Q: What does RPBE give for N2H4 adsorbed on bare Mo(110) (coverage 0.89 per nm², intact)?
A: The shortest bond from adsorbate N to surface Mo is 2.35 Å.